Within DFT-PBE, layered LiNbO2 is found to have an average electron effective mass of 1.76 m0.

Within PET-OMat-S (machine-learned potential), Al2Ga3N2Sb3 (Cm) is found to have a K0 of 71 GPa.

Within DFT-r2SCAN, titanium platinum silicide (TiPtSi) (F-43m) is found to have a theoretical lowest direct bandgap of 2.131 eV.

Within DFT-HSE06, a two-dimensional (2D) nanosheet of hafnium zirconium sulfide (Hf2ZrS6) is found to have a VBM depth below vacuum of 6.91 eV.